[PBEsol] B diffusion along the Σ5 (001) twist grain boundary in fcc Rh (remark: the same calculation in r2SCAN missed its lab check; may depend on the cell's width): migration barrier of the interstitial B (along [-130]) = 1.47 eV
[RPBE] B diffusion along the fcc Ir Σ3[1-10](111) STGB (remark: the same calculation in r2SCAN missed its lab check): migration barrier of the interstitial B (along [1-10]) = 1.67 eV, migration barrier of the interstitial B (along [11-2]) = 1.67 eV
[RPBE] B diffusion along the Σ13 (510)[001] symmetric tilt grain boundary in bcc W (remark: the same calculation in r2SCAN missed its lab check): migration barrier of the interstitial B (along [001]) = 2.90 eV, migration barrier of the interstitial B (along [1-50]) = 4.11 eV
[PBEsol] B diffusion in bulk fcc Cu (remark: the same calculation in r2SCAN missed its lab check): migration barrier of the interstitial B = 0.98 eV